When Si (silicon) is calculated with RPBE, the relaxed volume difference with respect to the rev-vdW-DF2 value is 2.5 %.
When an unsupported (110) thin film of fluorite-structured CeO2 (Fm-3m) with 4 cation layers (bare) is calculated with r²SCAN+rVV10 (remark: the same calculation in HSE06 missed its lab check; the k-mesh can miss a band edge), the IP (bulk VBM, average of both sides) is 5.54 eV.